reaction Ti(CH3NCH2)(N(CH3)2)2(Cp)* → Ti(N(CH3)2)2(Cp)* + CH3NCH2* on Si-terminated C54-TiSi2(111); optB88-vdW//rev-vdW-DF2 (remark: this method puts whole depositions too far uphill); reaction energy with each species adsorbed separately: -0.91 eV
surface reaction SiH₃OC(CH₃)(CHC(CH₃)(O))(ads) → acac(ads) + SiH₃(ads) on CoSi₂(111) with Si termination, acac: acetylacetonate; harmonic transition-state theory on r2SCAN+rVV10//rev-vdW-DF2 (remark: the same calculation in rev-vdW-DF2 missed its lab check on barriers); log₁₀(k_−1/s⁻¹), reverse step, per site with θ = 1 for each reacting adsorbate, T = 300 °C: -0.7; log10 of the reaction probability per incident gas molecule at 300 °C: -0.5
HfSiO₄ (space group I4₁/amd), Ge at the Hf position (Ge_{Hf}), in its lowest form at each charge; HSE (remark: not checked against measurements); change in defect formation energy at -1.5% volumetric strain under hydrostatic deformation, charge state 0: -196 meV; change in defect formation energy at +1.5% volumetric strain under hydrostatic deformation, charge state 0: 176 meV; change in defect formation energy at -2% biaxial strain in the (001) plane for charge state 0: -690 meV; change in defect formation energy at +2% biaxial strain in the (001) plane for charge state 0: 546 meV; formation energy at -1% strain under [100] uniaxial stress relative to the unstrained crystal, charge state 0, energetically most favourable orientation: -175 meV; formation energy at +1% strain under [100] uniaxial stress relative to the unstrained crystal, charge state 0, energetically most favourable orientation: 126 meV
3C-SiC (F-43m) at a substitutional Sb doping level of 4.5×10²⁰/cm³ (0.926% of Si sites), periodic array of neutral dopants, at the undoped r2SCAN lattice, no spin-orbit coupling; TASK on r2SCAN geometries (remark: not checked against measurements); number of conduction electrons per impurity atom: 1
antipolar orthorhombic (Pbca) Hf₀.₅Zr₀.₅O₂ doped with 6.25 cat.% Ti, clamped to the polar phase's (111) plane at -1% biaxial strain, in its own lowest orientation, one quasi-random Hf15Zr15Ti2O64 cell; r2SCAN+rVV10 (remark: not checked against measurements); total energy difference with respect to the Pca2_1 ferroelectric film: -18.5 meV per formula unit
a free-standing (001) film of 6 cation layers cut from polar orthorhombic (Pca21) HfO2, polar axis c, 1×2 cell, with 3 × (OH⁻ added on the positive face and H⁺ added on the negative face) per 52 Å² cell; one-shot HSE06 on r2SCAN+rVV10 orbitals and geometries (remark: not checked against measurements; includes the effect of the field from its faces' net charge); slab energy in excess of the bulk crystal and free H₂O at 0 K, divided by the total area of both surfaces: 0.807 J/m²; relative energy ΔE taking the bulk m-phase (P21/c) and isolated H₂O at 0 K as zero: 291.9 meV per cation
gas-phase reaction In(NEt2)3 + NH3 → In(NH2)(NEt2)2 + HNEt2; ωB97M-V//PBE0-D3(BJ) (remark: not checked against measurements; the saddle lies below the separated products; the reactants first form a complex; the barrier from the reactants' complex may be much higher); ΔH^‡ at 298 K for one step, referenced to isolated reactants: -26.3 kJ mol⁻¹; Gibbs free energy of activation at 298 K and 1 bar (one step, relative to separated reactants): 26 kJ mol⁻¹; Gibbs free energy of activation at 500 K and 1 bar (one step, relative to separated reactants): 60 kJ mol⁻¹; Gibbs free energy of activation at 700 K and 1 bar (one step, relative to separated reactants): 93 kJ mol⁻¹
near-interface Ga dangling bond with three N back-bonds at Si₃N₄ on both polar faces of Al₀.₂₅Ga₀.₇₅N, 0.6 Å into the Al0.25Ga0.75N from interface 1, the metal face, (0001), of Al0.25Ga0.75N against Si3N4, total charge 0, reaction: Ga• + H2 → Ga-H + H; RPBE (remark: one path at one site in one model; the released atom ends up bonded, not free; an end point may not be fully relaxed; the path dips below its start; not checked against measurements); relative energy of the initial state (zero: separated neutral dangling bond and H₂ gas molecule): 1.06 eV
Ru (space group P6₃/mmc), C adatom on the (0001) surface, unreconstructed, with the A step (close-packed, with a square microfacet), on the vicinal (01-19) surface with terraces 10.5 Å wide on average, between A and B steps in turn, one C per 8.1 Å of step, with C at the step, in an hcp hollow, bonded to 2 Ru of the step's foot and 1 Ru of the terrace; GGA-PBEsol (remark: not checked against measurements; on a coarse k-mesh; may be a saddle); energy above the most favorable binding site at the step: 0.19 eV
gaseous tris(N,N'-diisopropylformamidinato)yttrium (Y(iPr-fmd)3), C atom (bonded to H, 2 N and Y; one of 3 alike), isolated molecule; r2SCAN on r2SCAN+rVV10 geometries; net Bader charge of the carbon atom in the ground state: 1.24 e; atoms-in-molecules (AIM) charge on C with the core vacancy present and its charge counted: -0.20 e
Pd₂Si (space group P6̄2m), 0.2 at.% excess Si; PBEsol + transition-state theory with r2SCAN vibrations (remark: the same calculation in r2SCAN missed its lab check on diffusion in compounds; the vibrations may not be converged with the k-points; the crystal distorts easily, so it may depend on the cell; may be far off, as the crystal is nearly unstable; a lower path may exist); lg(D⊥c/(cm²/s)) of Pd, net-transport non-tracer diffusivity, T = 100 °C: -26.5; lg(D⊥c/(cm²/s)) of Pd, net-transport non-tracer diffusivity, T = 300 °C: -19.7; lg(D⊥c/(cm²/s)) of Pd, net-transport non-tracer diffusivity, T = 400 °C: -17.8
the gas-phase dissociative ionization e⁻ + BH3(OMe2) → BH2(OMe2)⁺ + H + 2 e⁻; B2GP-PLYP-D3(BJ)//ωB97X-D3(BJ) (remark: not checked against measurements); Eth (thermochemical, 0 K): 9.16 eV